DFT results

tetragonal ScCuBi2 intermetallic (P4/nmm, no. 129) / DFT-r2SCAN / nearest neighbours (Cu–Bi) 2.73 Å / nearest neighbours (Bi–Bi) 3.13 Å / nearest neighbours (Sc–Cu) 3.14 Å
Hg$_2$CrPaO$_6$ (R$\bar{3}$) / r²SCAN+U / mean Bader basin volume (Hg) 18.1 Å³ / mean Bader basin volume (Cr) 7.7 Å³ / mean Bader basin volume (Pa) 15.1 Å³ / mean Bader basin volume (O) 11.9 Å³
Rb$_4$NaTl$_3$Br$_8$ (R$\bar{3}$m) / r²SCAN+rVV10 / electron mass (in the ab plane) 0.44 m_e / electron mass (along c) 0.98 m_e
RbCaSbS$_4$ (P2$_1$/m) / r²SCAN+rVV10 / energy above hull 44 meV/atom / cohesive energy 3.76 eV/atom / density 3.13 g/cm³ / formation energy with spin-orbit coupling -1.164 eV/atom
La6GeP2S3 (C2/m) / r²SCAN+rVV10 / interband ε2 (3 eV) 6.7 / interband ε2 (5 eV) 7.0
Li$_4$Ba$_3$P$_4$ (Immm) / DFT-r2SCAN / calculated band gap 0.58 eV
YScMgRu (P4mm) / DFT-r2SCAN / volume 22.1 Å³/atom
Ca$_2$Pd$_4$InSb$_3$ (P$\bar{4}$m2) / DFT-r2SCAN / formation energy -0.77 eV/atom
monoclinic nickel gold nitride (Ni4AuN) (C2/c, no. 15) / DFT-r2SCAN / electrons per atom (filled shells, Ni 3d) 8.8 / band centre from the Fermi level (filled shells, Ni 3d) -1.82 eV / electrons per atom (filled shells, Au 5d) 9.7 / band centre from the Fermi level (filled shells, Au 5d) -4.78 eV / electrons per atom (filled shells, N 2p) 4.2 / band centre from the Fermi level (filled shells, N 2p) -7.30 eV
Cu$_4$Ag (P4/nmm) / DFT-r2SCAN / nearest neighbours (Cu–Cu) 2.48 Å / nearest neighbours (Ag–Ag) 2.72 Å
C$_8$H$_5$Cl$_2$NO (P2$_1$/c) / DFT-HSE06 / calculated band gap 3.44 eV
Sc$_2$RhGa$_3$ (Fmmm) / DFT-r2SCAN / interband ε2 (3 eV) 15 / interband ε2 (5 eV) 11